At the DFT-PBEsol level, Re migration along the hcp Ru (11-22)[1-100] symmetric tilt GB (remark: the same calculation in r2SCAN missed its lab check) shows a segregation energy from its most stable site in bulk Ru (negative if bound) of -0.05 eV.